crystal; system; theory; remark; NQCC C_Q for ¹⁷O [MHz]
amorphous indium gallium zinc oxide with an atomic ratio of In:Ga:Zn = 1:4:1; "O atom (bonded to 3 Ga and 1 Zn; 3.77 Å from the defect) at an O vacancy holding two H (charge +2; as one H on metal and a hydroxyl; the missing O was bonded to 2 Ga and 1 Zn; nearest metals Ga at 1.8 Å, Ga at 1.9 Å, Zn at 2.6 Å, Ga at 2.9 Å and Ga at 3.7 Å)"; LAK on r2SCAN geometries; "such values missed their lab check; a learned potential made the glass"; -3.53